Computed values

We ran SevenNet-l3i5 (machine-learned potential) on Bi2 Cs2 Sr1 Zn1 [P4̄m2] (remark: without LO-TO splitting) and found that its highest phonon wavenumber at q = 0 (without LO–TO splitting) is 133 cm^-1.
We ran r2SCAN on Mg6La4CuAg [Fmm2] and found that its N(E) within ~0.4 eV of E_F is 0.784 states/eV per atom, its Γ-point frequency of the computational cell's topmost phonon branch is 260.2 cm^-1 and its mixing energy relative to Mg₃La₂Ag and Mg₃La₂Cu in the Pmm2 structure is 2.046 meV per atom.